With GGA-PBEsol, we obtain for Zn0.67Mg0.33O in the NaCl (B1) structure with 2.08% tin on the metal sites and compensating metal vacancies on 2.08% of them (stress-free, Zn30Mg16SnO48 SQS supercell, one configuration) (remark: not checked against measurements) a lattice parameter a of 4.256 angstrom. Calculations on polar orthorhombic (Pca21) HfO2 with Sn on 18.8% of the cation sites (stress-free, one quasi-random Hf26Sn6O64 cell) with HSE (remark: not checked against measurements) yield a lattice parameter a of 5.329 angstrom, a lattice constant b of 5.016 angstrom and a cell length c of 5.083 angstrom. Calculations on a perovskite SrTiO3 supercell of 4 formula units with 2 Ti replaced by Nb and 1 Sr removed (stress-free C2 cell, most stable ordering found, pseudocubic frame with a ≤ b ≤ c) with GGA-PBEsol (remark: not checked against measurements) yield a lattice parameter a of 3.894 angstrom, a lattice parameter b of 3.923 angstrom, a unit-cell dimension c of 3.949 angstrom, a volume per formula unit of 60.33 Å³ and a mean metal–anion–metal bridging angle between octahedra of 169.4 deg. With GGA-PBEsol, we obtain for rutile TiO2 ((110) film clamped to the lattice of MoO2, space group Imma, the ideal rutile cell's axes a ≤ b) (remark: not checked against measurements) a lattice parameter a of 4.746 angstrom, a lattice parameter b of 4.746 angstrom, a unit-cell dimension c of 2.773 angstrom, a volume per formula unit of 31.21 Å³ and a largest deviation of α, β or γ from 90° of 2.4 deg. Calculations on a perovskite superlattice with SrTiO3 and SrZrO3 layered parallel to the (001) plane (1 and 1 cation planes in turn, stress-free, space group Pc, pseudocubic axes a ≤ b) with DFT-LDA (remark: not checked against measurements; its symmetry isn't settled) yield a lattice parameter a of 3.952 angstrom, a lattice parameter b of 3.952 angstrom, a unit-cell dimension c of 3.974 angstrom, a volume per formula unit of 62.06 Å³, a mean metal–anion–metal bridging angle between octahedra of 162.0 deg and a largest deviation of α, β or γ from 90° of 0.1 deg. With HSE, we obtain for Pca21-phase HfO2 with Ta on 12.5% and vacancies on 3.12% of the cation sites, the vacancies compensating the dopant charge (stress-free, Hf27Ta4O64 SQS supercell, one configuration) (remark: not checked against measurements) a lattice parameter a of 5.232 angstrom, a lattice constant b of 5.011 angstrom and a cell length c of 5.052 angstrom. Calculations on wurtzite Al0.75Sc0.25N alloyed with La at 12.5% of the cation sites (stress-free, Al30Sc12La6N48 SQS supercell, one configuration) with r²SCAN+rVV10 (remark: not checked against measurements) yield a lattice parameter a of 3.333 angstrom and a cell length c of 5.130 angstrom. With DFT-LDA, we obtain for vacancy-compensated Er-doped Pca2₁ Hf0.5Zr0.5O2, Er on 6.25% of cation sites and vacancies on 1.56% of O sites ((111) film, +2% biaxial strain, one Hf15Zr15Er2O63 SQS) (remark: not checked against measurements) a lattice parameter a of 5.242 angstrom, a lattice constant b of 5.053 angstrom and a cell length c of 5.075 angstrom. With r²SCAN+rVV10, we obtain for GaN, layered hexagonal, buckling suppressed by constraint, Sc dopant on 4.17% of cation sites (stress-free, Ga46Sc2N48 SQS supercell, one configuration) a lattice parameter a of 3.320 angstrom and a cell length c of 4.680 angstrom. Calculations on Mg in Im-3m with r²SCAN (remark: the lattice has imaginary phonons at 295 K in one or more functionals) yield a lattice parameter a of 3.5573 angstrom. With r²SCAN+rVV10, we obtain for wurtzite AlN with Sc on 33.3% of the cation sites, with the dopants confined to every second basal plane (stress-free, Al32Sc16N48 cell) a lattice parameter a of 3.250 angstrom and a cell length c of 5.071 angstrom. With DFT-LDA, we obtain for the 8-formula-unit anatase TiO2 cell containing 1 Zn_Ti and 2 F_O (lowest-energy arrangement identified, zero stress, space group P-42m, ideal anatase cell setting with a ≤ b) (remark: not checked against measurements) a lattice parameter a of 3.767 angstrom, a lattice parameter b of 3.767 angstrom, a unit-cell dimension c of 9.473 angstrom and a volume per formula unit of 33.60 Å³. Calculations on vacancy-compensated Ga-doped Pca2₁ ZrO2, Ga on 6.25% of cation sites and vacancies on 1.56% of O sites ((001) film, -2% biaxial strain, one Zr30Ga2O63 SQS) with r²SCAN (remark: not checked against measurements) yield a lattice parameter a of 5.175 angstrom, a lattice constant b of 4.960 angstrom and a cell length c of 5.153 angstrom. With r²SCAN+rVV10, we obtain for Ga0.75Sc0.25N, layered hexagonal, buckling suppressed by constraint, La dopant on 4.17% of cation sites (stress-free, Ga34Sc12La2N48 SQS supercell, one configuration) (remark: not checked against measurements) a lattice parameter a of 3.451 angstrom and a cell length c of 4.637 angstrom. Calculations on wurtzite Al0.67Sc0.33N with Ca on 2.08% of the cation sites and Hf on 2.08% of the cation sites (stress-free, one quasi-random Al30Sc16HfCaN48 cell) with GGA-PBEsol (remark: not checked against measurements) yield a lattice parameter a of 3.296 angstrom and a cell length c of 4.974 angstrom. With r²SCAN+rVV10, we obtain for polar orthorhombic (Pca21) ZrO2 with Al on 6.25% of the cation sites and compensating vacancies on 1.56% of the O sites, with the dopants filling adjacent cation planes in turn, normal to the polar phase's b axis (stress-free, Zr30Al2O63 cell) (remark: not checked against measurements) a lattice parameter a of 5.267 angstrom, a lattice constant b of 5.049 angstrom and a cell length c of 5.084 angstrom. Calculations on (Ca, Ta)-codoped GaN in the rocksalt structure (16.7% and 8.33% of cation sites, respectively) (stress-free, Ga36Ca8Ta4N48 SQS supercell, one configuration) with r²SCAN (remark: not checked against measurements) yield a lattice parameter a of 4.459 angstrom. Calculations on layered hexagonal (held flat) Al0.75Sc0.25N with Ga on 16.7% of the cation sites (clamped to the wurtzite phase's (0001) plane at +2% biaxial strain, one quasi-random Al28Sc12Ga8N48 cell) with r²SCAN (remark: not checked against measurements) yield a lattice parameter a of 3.296 angstrom and a cell length c of 4.474 angstrom. Calculations on B2 RuTi in Pm-3m with RPBE yield a lattice parameter a of 3.101 angstrom. In the lab, it shows a = 3.067 Å (B2). With r²SCAN, we obtain for rock-salt titanium monocarbide in Fm-3m a lattice parameter a of 4.3276 angstrom. As measured, TiC (Fm-3m) has a = 4.326 Å. With DFT-LDA, we obtain for the rock-salt phase of AlN containing 4.17 at.% Mg (cation basis) and 4.17 at.% O (anion basis) (stress-free, Al46Mg2N46O2 SQS supercell, one configuration) (remark: not checked against measurements) a lattice parameter a of 4.020 angstrom. With DFT-LDA, we obtain for polar orthorhombic (Pca21) Hf0.5Zr0.5O2 ((011) film at -3% biaxial strain, one quasi-random Hf16Zr16O64 cell) (remark: not checked against measurements) a lattice parameter a of 5.042 angstrom, a lattice constant b of 5.014 angstrom and a cell length c of 5.009 angstrom. With r²SCAN+rVV10, we obtain for o-ZrO2 (Pca2₁, polar) with 1.56% of O sites vacant and uncompensated ((111) film, ε_biaxial = 0%, Zr32O63 per cell) (remark: not checked against measurements) a lattice parameter a of 5.268 angstrom, a lattice constant b of 5.062 angstrom and a cell length c of 5.075 angstrom. With r²SCAN+rVV10, we obtain for anatase TiO2:Sc,Ta (1 Sc and 1 Ta at Ti sites, 8-formula-unit cell) (lowest-energy arrangement identified, zero stress, space group P-42m, ideal anatase cell setting with a ≤ b) (remark: not checked against measurements) a lattice parameter a of 3.811 angstrom, a lattice parameter b of 3.811 angstrom, a unit-cell dimension c of 9.705 angstrom and a volume per formula unit of 35.24 Å³. With GGA-PBEsol, we obtain for anatase TiO2:Ca,Ta (1 Ca and 2 Ta at Ti sites, 16-formula-unit cell) (most favorable arrangement found, P1 symmetry, no external stress, a ≤ b in the ideal anatase frame) (remark: not checked against measurements) a lattice parameter a of 3.789 angstrom, a lattice parameter b of 3.812 angstrom, a unit-cell dimension c of 9.834 angstrom, a volume per formula unit of 35.51 Å³ and a largest deviation of α, β or γ from 90° of 0.2 deg. With GGA-PBEsol, we obtain for wurtzite Al0.75Sc0.25N with Mg on 4.17% of the cation sites and O on 4.17% of the anion sites (stress-free, Al34Sc12Mg2N46O2 SQS supercell, one configuration) (remark: not checked against measurements) a lattice parameter a of 3.234 angstrom and a cell length c of 4.996 angstrom. With GGA-PBEsol, we obtain for vacancy-compensated Ca-doped Pca2₁ ZrO2, Ca on 3.12% of cation sites and vacancies on 1.56% of O sites (stress-free, Zr31CaO63 SQS supercell, one configuration) (remark: not checked against measurements) a lattice parameter a of 5.259 angstrom, a lattice constant b of 5.055 angstrom and a cell length c of 5.091 angstrom. With r²SCAN+rVV10, we obtain for rutile-phase TiO2 containing 2 La in place of Ti and 1 vacant O site per 8 formula units (lowest-energy configuration found, (110) film under -2% biaxial strain, space group P1, ideal rutile axes with a ≤ b) (remark: not checked against measurements; the rutile cell is probably only metastable; the rutile cell is partly reconstructed; for one orientation of the dopants) a lattice parameter a of 5.070 angstrom, a lattice parameter b of 5.125 angstrom, a unit-cell dimension c of 3.054 angstrom, a volume per formula unit of 38.16 Å³ and a largest deviation of α, β or γ from 90° of 14.9 deg. Calculations on (Li, In)-codoped w-ZnO with Li on 16.7% and In on 16.7% of cation sites (stress-free, Zn32Li8In8O48 SQS supercell, one configuration) with r²SCAN (remark: not checked against measurements) yield a lattice parameter a of 3.294 angstrom and a cell length c of 5.158 angstrom. Calculations on sphalerite-structure AlN:Sc (37.5 at.% of cations) (stress-free, Al30Sc18N48 SQS supercell, one configuration) with r²SCAN+rVV10 yield a lattice parameter a of 4.551 angstrom. Calculations on anatase TiO2 with 2 Gd for Ti and 1 O vacancy in 12 formula units (lowest arrangement found, stress-free, space group P1, the ideal anatase cell's axes a ≤ b) with r²SCAN+rVV10 (remark: not checked against measurements; the anatase cell is partly reconstructed) yield a lattice parameter a of 3.601 angstrom, a lattice parameter b of 3.626 angstrom, a unit-cell dimension c of 10.785 angstrom, a volume per formula unit of 34.20 Å³ and a largest deviation of α, β or γ from 90° of 13.0 deg. With r²SCAN, we obtain for wurtzite AlN with Sc on 50% of the cation sites ((0001) film at +2% biaxial strain, one quasi-random Al24Sc24N48 cell) (remark: not checked against measurements) a lattice parameter a of 3.444 angstrom and a cell length c of 4.665 angstrom.